platinum (Pt) (Fm-3m), brittle cleavage along a (111) sheet of Cu solutes occupying Pt lattice sites, 1 Cu per 4 primitive in-plane unit cells (planar density 3.72 × 10¹⁴ cm⁻²), electrically neutral cell, fracture plane between layers initially 2.27 Å apart / RPBE on rescaled r²SCAN geometries (remark: the same calculation in r2SCAN missed its lab check) / relaxed ΔW_sep per Cu atom (bulk-to-surface E_seg, negative if embrittling): 0.34 eV / relative change in relaxed cleavage energy compared with the pristine crystal: 7.7 %
silver (Ag) (Fm-3m), brittle cleavage along a (111) sheet of Cu solutes occupying Ag lattice sites, 1 Cu per 4 primitive in-plane unit cells (planar density 3.42 × 10¹⁴ cm⁻²), electrically neutral cell, fracture plane between layers initially 2.37 Å apart / RPBE on rescaled r²SCAN geometries (remark: the same calculation in r2SCAN missed its lab check) / relaxed ΔW_sep per Cu atom (bulk-to-surface E_seg, negative if embrittling): 0.14 eV / relative change in relaxed cleavage energy compared with the pristine crystal: 6.3 %